Computed values

interstitial O at the asymmetric 86° grain boundary (8 -9 1 5)/(4 -3 -1 -15) in hcp Ru, site ranked 74 of 143 from the most stable by a learned potential, 0.97 solute atoms per nm² | PBEsol (remark: not checked against measurements) | binding energy relative to the solute's most stable bulk Ru site, negative when bound: -1.05 eV